First-principles data

Ga3Al2P5 (space group R3m); DFT (PBEsol); calculated band gap 1.38 eV
PtPdGeSi (space group Pm), (010) biaxial strain, ε = +1%; PET-OMAD-S (machine-learned potential); volume 15.4 Å³ per atom
NaHSO4 (space group P2_1/c), +2.4% [100]/[010] shear strain; DFT (PBE); mean electron effective mass 0.56 electron masses
PbSe2O5 (space group P2_1/c); HSE06@PBE; calculated band gap 4.48 eV
Ga6Te3Se2S, two-dimensional structure, biaxially strained in plane by +2%; HSE06@PBE; calculated smallest direct gap 2.004 eV
Sn4Ge3Si5 (space group Cm); DFT (PBE); volume 27.9 Å³ per atom
ordered PbS0.5Se0.5 (space group P4/mmm), (110) biaxial strain, ε = +2.4%; DFT-LDA; lattice constant a 4.246 Å; lattice constant c 6.082 Å; density 7.962 g/cm³; mean distance to the nearest neighbour 2.960 Å; shortest distance from Se to its first shell of neighbours 2.960 Å; longest distance from Se to its first shell of neighbours 3.043 Å
ordered W0.375Mo0.625N (space group P3m1), uniaxially strained by +2.4% along [0001]; r2SCAN meta-GGA; calculated band gap 0.00 eV
Mg3SeTe2 (space group P-6m2); MACE-MPA-0 (machine-learned potential); volume 25.0 Å³ per atom
Ti2ZrMoC4 (space group C2/m); MACE-MPA-0 (machine-learned potential) (remark: without LO-TO splitting); highest zone-center phonon frequency 682 cm⁻¹
ordered Cd0.5Zn0.5O (space group P-4m2), (001) biaxial strain, ε = +1.2%; DFT-LDA; energy relative to the unstrained cell 0.564 meV/atom; mean in-plane stress, positive in tension 0.567 GPa
siderite (FeCO3), uniaxially strained by -1.5% along [1-100]; r2SCAN meta-GGA; mean transverse strain 0.565 %